DFT results

silicon carbide (P6_3mc, No. 186), C-site P at the C-core 30° partial (Shockley type, basal plane), 4H polytype, Burgers vector 1/3⟨1-100⟩, line along ⟨11-20⟩, glide plane (0001), core structure: glide set, with its core atoms paired along the line, one defect per 12.3 Å of line | HSE06 on r²SCAN geometries (remark: not checked against measurements) | equilibrium charge state q at the dislocation core for EF = E_VBM + Eg/2 1 e | most stable charge state in the bulk with the Fermi level at mid-gap 1 e | +1/-1 charge-state transition energy at the dislocation core, referenced to the bulk valence band edge 2.15 eV
an extra Co atom in amorphous Ga2O3, Fermi level at mid-gap | r2SCAN meta-GGA (remark: not checked against measurements; a learned potential made the glass) | thermodynamically stable charge state 2 e
Mo atom inserted into amorphous Ge2As3Se5, Fermi level at mid-gap | r²SCAN+rVV10 on r²SCAN geometries (remark: not checked against measurements; a learned potential made the glass; no lower charge was tried; the guest binds to a flaw of the glass in some cells) | thermodynamically stable charge state 0.00 e
an extra Ir atom in amorphous GeO2, Fermi level at mid-gap | r²SCAN+rVV10 on r²SCAN geometries (remark: not checked against measurements; a learned potential made the glass) | thermodynamically stable charge state 1 e